First-principles data

## MgGa₂Se₂Te₂ [C2, #5], In_Mg, 1 in 5
HSE06 results
remark: doubtful: it includes the strain energy of another functional's geometry
substitution energy E_sub: 2.22 eV